DFT-HSE06 run on Hf2 N4 O1 S1 Ti2 (Amm2) (remark: doubtful: the cell and its end members may not have kept one structure) finished: mixing enthalpy with respect to I4mm HfTiN2O and I4mm HfTiN2S = 70.73 meV/atom